compound  system  functional  remark  shortest O-Hf bond distance [Å]  maximum O–Hf bond length [Å]  O–Hf bond length to the adsorbate [Å]
monoclinic HfO<sub>2</sub>(-111) hydroxylated to 2.3 bridged and 2.3 terminal OH groups/nm²  surface O atom (bonded to 3 Hf, and to Hf of the adsorbate; 1.1 Å below the adsorbate-free surface's top heavy atom) beside the adsorbed product of the step O-HfI3* + H2O → O-HfI2(OH)* + HI (earlier: HfI4 binds at O-H and loses I as HI), coverage 0.76 per nm²  r2SCAN+rVV10  the product may have lower forms  2.06  2.37  2.13